Calculated properties

Within MS1, Ag3NaSiSe4 [P-43m, No. 215] is found to have a formation enthalpy of -0.27 eV/atom. BeCdSe2 [P-4m2] was studied in PBEsol, where its volume equals 22.0 Å³/atom. Hf3ZrC [Pm-3m] was studied in MACE-MPA-0 (machine-learned potential), where its volume equals 19.0 Å³/atom. Within PBEsol+DMFT, ZrNbW [Imma] is found to have a largest screened d-shell local moment in the paramagnetic phase of 0.072 μ_B, a maximum short-time (τ = 0) d-shell moment of 1.736 μ_B and a quasiparticle mass enhancement of 1.038. pyrochlore Lu2Ti2O7 [Fd-3m] (+0.5% biaxial strain in the (001) plane) was studied in PBEsol, where its volume equals 11.3 Å³/atom. Sn2K2PSb [P3m1, No. 156] was studied in LDA, where its electron effective mass m* equals 0.30 m_0. Within PBEsol, the cesium rubidium yttrium oxide CsRbY2O4 [P-6m2, No. 187] is found to have a formation enthalpy of -2.76 eV/atom. intermetallic LaNi2 [Fd-3m, No. 227] (in the LaRh2 lattice) was studied in r²SCAN, where its net magnetic moment μ equals 0.00 μ_B/atom.